Calculated properties

Compound	Symmetry	System	Functional	Remark	Result
hexagonal tungsten carbide	-	-4.5% biaxial strain in the (0001) plane	PET-OMat-S (machine-learned potential)	-	strain energy per atom 122.5 meV/atom; average in-plane normal stress (+ tensile, − compressive) -44.23 GPa
WS₂ (tungsten disulfide)	P6₃/mmc	-1% biaxial strain in the (0001) plane	PBE+D3(BJ)	-	strain energy per atom 3.525 meV/atom; average in-plane normal stress (+ tensile, − compressive) -3.151 GPa
MnNi₃	P4/mmm	+1.6% uniaxial strain along [001], other dimensions held	PET-OMat-S (machine-learned potential)	-	strain energy per atom 1.722 meV/atom; uniaxial stress σ (positive in tension) 3.075 GPa
KScO₂	R-3m	+1.6% biaxial strain in the (0001) plane, other dimensions held	DFT-PBE	-	strain energy per atom 5.510 meV/atom; average in-plane normal stress (+ tensile, − compressive) 4.099 GPa
TiReGe	P-62m	-1% uniaxial strain along [11-20]	DFT-PBE	-	strain energy per atom 1.238 meV/atom; uniaxial stress σ (positive in tension) -2.608 GPa
WMoS₃Se	P3m1	+0.8% biaxial strain in the (0001) plane	PBE+D3(BJ)	-	strain energy per atom 1.827 meV/atom; average in-plane normal stress (+ tensile, − compressive) 2.155 GPa
SnGeSi₃	R3m	+2% biaxial strain in the (0001) plane, other dimensions held	GFN1-xTB (tight binding)	-	strain energy per atom 8.237 meV/atom; average in-plane normal stress (+ tensile, − compressive) 2.646 GPa
rock-salt titanium nitride	-	+1.5% uniaxial strain along [111], other dimensions held	PET-MAD-S 1.6 (machine-learned potential)	-	strain energy per atom 2.603 meV/atom; uniaxial stress σ (positive in tension) 5.894 GPa
Fe5Co4Pt2Ni3	P4mm	-1.5% uniaxial strain along [001]	SevenNet-l3i5 (machine-learned potential)	doubtful: it relaxed to a cell whose proportions differ from the given one's by over 8%	strain energy per atom 0.297 meV/atom; uniaxial stress σ (positive in tension) -0.402 GPa
monoclinic NaOH	P21/m	+1.5% biaxial strain in the (010) plane	DFT-PBEsol	-	strain energy per atom 0.644 meV/atom; average in-plane normal stress (+ tensile, − compressive) 0.980 GPa
PtCu	P3m1	+1.5% biaxial strain in the (0001) plane	CHGNet 0.3.0 (machine-learned potential)	-	strain energy per atom 4.447 meV/atom; average in-plane normal stress (+ tensile, − compressive) 3.264 GPa
CsPbI₃ (cesium lead triiodide)	P4/mbm	-3% biaxial strain in the (001) plane	vdW-DF2	-	strain energy per atom 11.28 meV/atom; average in-plane normal stress (+ tensile, − compressive) -1.259 GPa
Na2TaNbO6	P4/mmm	-2% biaxial strain in the (001) plane	PET-OMat-S (machine-learned potential)	-	strain energy per atom 15.60 meV/atom; average in-plane normal stress (+ tensile, − compressive) -10.29 GPa
Ba₂TiSnO₆	P4/mmm	-0.8% biaxial strain in the (100) plane	DFT-PBE	-	strain energy per atom 1.661 meV/atom; average in-plane normal stress (+ tensile, − compressive) -2.455 GPa
CuPt-ordered GaAlAs₂	R3m	+3% uniaxial strain along [0001], other dimensions held	GFN1-xTB (tight binding)	-	strain energy per atom 6.768 meV/atom; uniaxial stress σ (positive in tension) 3.050 GPa
GeSi4	R-3m	+0.75% uniaxial strain along [1-100]	DFT-PBE	-	strain energy per atom 0.565 meV/atom; uniaxial stress σ (positive in tension) 1.185 GPa